Simulation summary

Task: estimate the RPBE result for Ni on Fe's site at the 1/2⟨111⟩ edge dislocation in cubic Fe (elemental iron) [Im-3m] (Burgers vector 1/2⟨111⟩, line along ⟨112⟩, glide plane (110), one defect per 7.0 Å of line) (remark: functionals differ widely in iron).
Answer: m_Hirshfeld(Ni) in the bulk 0.92 μ_B